{"formula": "WMoS4", "sg": "P-6m2, no. 187", "case": "+1.5% [0001] uniaxial strain", "xc": "r2SCAN+D3(BJ)", "E_strain [meV/atom]": 0.463, "σ (uniaxial, tension positive) [GPa]": 0.719}
{"formula": "Sr2OCl2", "sg": "Cmmm, no. 65", "case": "under 6 GPa", "xc": "DFT (PBEsol)", "average electron effective mass [m0]": 0.58}
{"formula": "KBaCoO3", "sg": "Cmce, no. 64", "xc": "PBE+U", "lattice parameter along the a axis [Å]": 5.814, "lattice constant b [Å]": 11.69, "length of lattice vector c [Å]": 12.65}
{"formula": "Hg2SSe", "sg": "R-3m, no. 166", "xc": "MACE-MPA-0 (machine-learned potential)", "remark": "doubtful: it includes the strain energy of another functional's geometry", "relative total energy (Amm2 phase taken as zero) [meV/atom]": -63.60}